compound  case  method  remark  free energy of adsorption with harmonic vibrational contributions at 200 °C and 10 Pa [eV]  free energy of adsorption with harmonic vibrational contributions at 300 °C and 10 Pa [eV]  free energy of adsorption with harmonic vibrational contributions at 400 °C and 10 Pa [eV]
AlHCl2 adsorbed on Al/Cu-terminated η2-CuAl (001) (b < c < a axis convention)  -  optB88-vdW//rev-vdW-DF2  the same calculation in rev-vdW-DF2 missed its lab check on binding energies  -0.86  -0.60  -0.35
BH2OC(CH3)(CHC(CH3)(O))/Ir(100)  -  r2SCAN+rVV10//rev-vdW-DF2  the same calculation in rev-vdW-DF2 missed its lab check on binding energies; a bond is so stretched that an adsorbate may be little more than its pieces; a lower, chelated state may have been missed; some starts fell apart, so it may be short-lived  -1.56  -1.25  -0.95
AlH2I adsorbed on Al/Cu-terminated θ-CuAl2(101)  -  rev-vdW-DF2  this method missed its lab check on binding energies  -0.28  -0.01  0.25
CH3/Rh(100) adsorption system  -  RPBE//rev-vdW-DF2  the same calculation in rev-vdW-DF2 missed its lab check on binding energies  -0.39  -0.15  0.09
CH2CNH on a NiSi(010) surface terminated by both Ni and Si atoms (indexed with b < a < c)  -  optB88-vdW//rev-vdW-DF2  the same calculation in rev-vdW-DF2 missed its lab check on binding energies  -1.36  -1.07  -0.79
AlH2(pentane-2,4-dionate) adsorbed on Al-terminated Ni2Al3(10-11)  acac: acetylacetonate  RPBE//rev-vdW-DF2  the same calculation in rev-vdW-DF2 missed its lab check on binding energies; a bond is so stretched that an adsorbate may be little more than its pieces  0.02  0.35  0.67